First-principles data

SnGeSi8C10 [Pm], +3.6% shear strain between [001] and [010]; GLLB-SC; electron effective mass: 0.34 mₑ
ordered ScIn0.5Al0.5O3 [R3], +2% (0001) biaxial strain, out-of-plane dimension fixed; DFT (PBEsol); electron effective mass: 0.48 mₑ
Cd1 O2 Pb1 [P4/nmm]; WC; electron effective mass: 0.49 mₑ
Sn2GeSiO8 [Cmm2]; WC; electron effective mass: 0.21 mₑ
ordered Hg0.5Mg0.5S [P3m1]; DFT (PBEsol); electron effective mass: 0.11 mₑ
Ba1 Hf1 O6 Pb1 Zr1 [Pmmm]; DFT-LDA (remark: doubtful); electron effective mass: 0.65 mₑ
Si2N2O [Cmc21], -1% uniaxial strain along [100]; DFT-LDA; electron effective mass: 0.65 mₑ
Ag1 Cl2 Cu1 [P3m1], biaxially strained by +2.4% in the (0001) plane; DFT (PBE); electron effective mass: 0.21 mₑ
germanium(II) fluoride [P2_12_12_1], +1% (100) biaxial strain, out-of-plane dimension fixed; rev-vdW-DF2; electron effective mass: 1.20 mₑ
Al2 La1 O6 Sc1 [P-3m1]; DFT (PBE); electron effective mass: 0.41 mₑ
ordered ZnAl1.5In0.5Se4 [C2]; DFT (PBEsol); electron effective mass: 0.16 mₑ
Al3 As2 P1 [P3m1]; LDA (VWN); electron effective mass: 0.32 mₑ